amorphous Sc$_{2}$O$_{3}$ with one added K atom, charge +1, mean over cells | r²SCAN (remark: a learned potential made the glass) | Bader charge of K (at the transition state of migration): 0.74 e | net spin moment (at the transition state of migration): 0.0 μB | distance from K to its nearest atom (at the transition state of migration): 2.25 Å | strain energy of the glass (at the transition state of migration): 2.63 eV